BEEF-vdW predicts that Fe4Cu2Al3Ga3 (I4/mmm) (remark: doubtful: it includes the strain energy of another functional's geometry) has a ΔE_mix vs. P4/mmm Fe₂CuAl₃ and P4/mmm Fe₂CuGa₃ of 2.233 meV/atom.